| Formula | Symmetry | Method | Remark | Shortest wavelength at which a waveguide's dispersion is anomalous [nm] |
|---|---|---|---|---|
| Al1 In1 Sb2 | P-4m2 | MPB, on r2SCAN+rVV10 with the gap of HSE06 | the shortest wavelength that was tried | 1088 |
| Ga2 O6 Sr3 | I4/mmm | MPB, on r2SCAN with the gap of HSE06 | - | 735 |
| Ca2Al2O5 | Ima2 | MPB, on r2SCAN with the gap of HSE06 | - | 591 |
| Ba1 K2 Sn1 Te4 | I-42m | MPB, on r2SCAN with the gap of HSE06 | - | 976 |
| O12 Sr4 Ti1 Zr3 | P-1 | MPB, on r2SCAN with the gap of HSE06 | - | 626 |
| Pb3TiO5 | P21 | MPB, on r2SCAN+rVV10 with the gap of HSE06 | - | 701 |
| La1 O12 Sr3 Ta3 | R3m | MPB, on r2SCAN with the gap of HSE06 | - | 592 |
| Cs2 Se3 Si1 | C2/m | MPB, on r2SCAN+rVV10 with the gap of HSE06 | - | 804 |
| Ba2 La2 O5 | Cmce | MPB, on r2SCAN with the gap of HSE06 | - | 600 |
| orthorhombic Cu2ZnGeS4 | - | MPB, on r2SCAN+rVV10 with the gap of HSE06 | - | 857 |
| KBa4Bi3O | I4/mcm | MPB, on r2SCAN with the gap of HSE06 | - | 1099 |
| monoclinic InNbO4 | - | MPB, on r2SCAN with the gap of HSE06 | - | 605 |
| In4 Sn1 Te7 | Pmn21 | MPB, on r2SCAN+rVV10 with the gap of HSE06 | - | 969 |
| Li4 Nb3 O12 Ta1 | R3 | MPB, on r2SCAN with the gap of HSE06 | - | 622 |
| Li1 N1 Sr1 | P42/mmc | MPB, on r2SCAN+rVV10 with the gap of HSE06 | the shortest wavelength that was tried | 1196 |
| Sr3Ta2O8 | C2/c | MPB, on r2SCAN with the gap of HSE06 | - | 613 |